crystal; symmetry; functional; remark; E_form [eV atom⁻¹]
Cd₂GeSe₄; Aem2; LAK; doubtful: it includes the strain energy of another functional's geometry; -0.51